Calculated properties

LiBO2 (space group I-42d), N on O's site, in the growth that favours it most
functional: r²SCAN with HSE06 band edges
defect formation energy with E_F halfway between the VBM and CBM: 1.55 eV

Ca2 Li4 Mg1 N6 Si2 (space group C2/m), C(N), site 4i at 0.38 0 0.69, in the growth that favours it most
functional: r²SCAN with HSE06 band edges
defect formation energy with E_F halfway between the VBM and CBM: 0.86 eV

Cu2 Ga1 In1 Se2 Te2 (space group C2), V(Cu), site 2b at 0 0.27 0.5, in the growth that favours it most
functional: r²SCAN+rVV10 with HSE06 band edges
defect formation energy with E_F halfway between the VBM and CBM: -0.12 eV

rutile TiO2, Pt(Ti), in the growth that favours it most
functional: r²SCAN with HSE06 band edges
defect formation energy with E_F halfway between the VBM and CBM: 0.47 eV

Ca3Ga2N4 (space group C2/c), Ca on Ga's site, in the growth that favours it most
functional: r²SCAN with HSE06 band edges
remark: further charges may be stable
defect formation energy with E_F halfway between the VBM and CBM: 1.67 eV

Ag3 As1 S4 (space group I-42m), V(S), in the growth that favours it most
functional: r²SCAN with HSE06 band edges
remark: further charges may be stable
defect formation energy with E_F halfway between the VBM and CBM: 0.63 eV

GaAlN2 (space group Pmc21), N on Al's site, in the growth that favours it most
functional: r²SCAN with HSE06 band edges
defect formation energy with E_F halfway between the VBM and CBM: 9.01 eV

Ca2ZnN2 (space group I4/mmm), Ca on Zn's site, in the growth that favours it most
functional: r²SCAN with HSE06 band edges
defect formation energy with E_F halfway between the VBM and CBM: 2.01 eV

Cu1 P3 Si2 (space group Cc), Al(Si), site 4a at 0.01 0.25 0.5, in the growth that favours it most
functional: r²SCAN with HSE06 band edges
defect formation energy with E_F halfway between the VBM and CBM: 0.30 eV

Hf3N4 (space group C2/m), Al on Hf's site, site 4i at 0.23 0 0.73, in the growth that favours it most
functional: r²SCAN with HSE06 band edges
defect formation energy with E_F halfway between the VBM and CBM: 2.94 eV

As4 Cd1 Ge2 Mg1 (space group I-4), Sb(Ge), site 2d at 0 0.5 0.75, in the growth that favours it most
functional: r²SCAN+rVV10 with HSE06 band edges
defect formation energy with E_F halfway between the VBM and CBM: 0.73 eV

Ge2 Mg1 O5 (space group P-1), Al(Mg), in the growth that favours it most
functional: r²SCAN with HSE06 band edges
defect formation energy with E_F halfway between the VBM and CBM: -0.09 eV

Cd2 Mg2 Se3 Te1 (space group C2), Ho(Cd), in the growth that favours it most
functional: r²SCAN+rVV10 with HSE06 band edges
defect formation energy with E_F halfway between the VBM and CBM: 0.80 eV

Cs3 Li1 O16 Ti7 (space group P1), V(Li), in the growth that favours it most
functional: r²SCAN with HSE06 band edges
remark: further charges may be stable
defect formation energy with E_F halfway between the VBM and CBM: 0.78 eV

CaSe2O5 (space group Pbca), F on O's site, site 8c at 0.1 0.52 0.18, in the growth that favours it most
functional: r²SCAN with HSE06 band edges
remark: further charges may be stable
defect formation energy with E_F halfway between the VBM and CBM: 1.34 eV

La1 O1 S1 (space group Cmce), F(O), in the growth that favours it most
functional: r²SCAN with HSE06 band edges
remark: further charges may be stable
defect formation energy with E_F halfway between the VBM and CBM: 1.19 eV

Na1 O2 Pr1 (space group I4_1/amd), Pr(Na), in the growth that favours it most
functional: r²SCAN with HSE06 band edges
remark: further charges may be stable
defect formation energy with E_F halfway between the VBM and CBM: -1.12 eV

macedonite (PbTiO3), Cr(i), in the growth that favours it most
functional: r²SCAN with HSE06 band edges
remark: further charges may be stable
defect formation energy with E_F halfway between the VBM and CBM: 1.87 eV

Ag2 Ge1 Mg1 S4 (space group I-4), Mg(Ag), site 2a at 0 0 0, in the growth that favours it most
functional: r²SCAN with HSE06 band edges
remark: further charges may be stable
defect formation energy with E_F halfway between the VBM and CBM: 0.47 eV

wurtzite AlN, Ag(Al), in the growth that favours it most
functional: r²SCAN with HSE06 band edges
defect formation energy with E_F halfway between the VBM and CBM: 5.28 eV

RbBS3 (space group P21/c), Rb vacancy, in the growth that favours it most
functional: r²SCAN with HSE06 band edges
remark: further charges may be stable
defect formation energy with E_F halfway between the VBM and CBM: -0.15 eV

Ag1 Al1 Te2 (space group I-42d), Mg(Al), in the growth that favours it most
functional: r²SCAN+rVV10 with HSE06 band edges
defect formation energy with E_F halfway between the VBM and CBM: -0.02 eV

Ga1 Ir2 Nb2 Sb1 (space group I-42d), V(Ga), in the growth that favours it most
functional: r²SCAN with HSE06 band edges
defect formation energy with E_F halfway between the VBM and CBM: 3.67 eV

BaCu2GeS4 (space group P3121), Cu on Ba's site, in the growth that favours it most
functional: r²SCAN with HSE06 band edges
remark: further charges may be stable
defect formation energy with E_F halfway between the VBM and CBM: 1.32 eV